With r²SCAN+D4, we obtain for a sheet of InSe (+0.5% biaxial strain in its plane) an elastic strain energy of 0.341 meV/atom and an avg. in-plane σ2D (tension > 0) of 0.371 N/m.